DFT results

r2SCAN+rVV10 predicts that the Cu(100) surface carrying 7.9 adsorbed bromine atoms per nm², with no termination before adsorption (surface area of 1.01 nm² per cell) (remark: from a provisional projection) has a mean Br-Cu ICOHP for added Br bonded to 4 Cu of -0.97 eV and a mean ICOBI per Br–Cu bond, added Br with 4 Cu neighbors of 0.14.